1. Cs2TlBiBr6 (space group Fm-3m, no. 225): r2SCAN+rVV10 density 4.67 g/cc, signed distance to the hull of all other phases (positive above) 41 meV per atom, cohesive energy E_c 2.89 eV atom⁻¹
2. Os2TiAl (space group Fm-3m, no. 225): r²SCAN density 13.42 g/cc, signed distance to the hull of all other phases (positive above) -10 meV per atom, cohesive energy E_c 6.79 eV atom⁻¹, density of states at the Fermi energy 0.62 per eV per atom
3. CaFeSi (space group P4/nmm, no. 129): GGA-PBE density 3.66 g/cc, signed distance to the hull of all other phases (positive above) 9 meV per atom, cohesive energy E_c 4.21 eV atom⁻¹, density of states at the Fermi energy 0.50 per eV per atom
4. cinnabar-type HgO: r2SCAN+D4 density 10.97 g/cc, signed distance to the hull of all other phases (positive above) -405 meV per atom; vs expt.: density = 11.14 g/cm³ (trigonal)
5. rock-salt PbSe (space group Fm-3m): r2SCAN+rVV10 density 8.21 g/cc, signed distance to the hull of all other phases (positive above) -357 meV per atom, cohesive energy E_c 3.57 eV atom⁻¹; vs expt.: density = 8.15 g/cm³ (300 K), cohesive energy = 523 kJ/mol (heats of formation)
6. LiCrVO3 (space group C2, no. 5): r2SCAN+U density 4.77 g/cc, signed distance to the hull of all other phases (positive above) 12 meV per atom
7. NaLi2MoF6 (space group R3): r²SCAN density 3.53 g/cc, signed distance to the hull of all other phases (positive above) 17 meV per atom, cohesive energy E_c 4.42 eV atom⁻¹
8. Cs2Nb3Tc3S6 (space group Pm): r²SCAN density 4.97 g/cc, cohesive energy E_c 5.18 eV atom⁻¹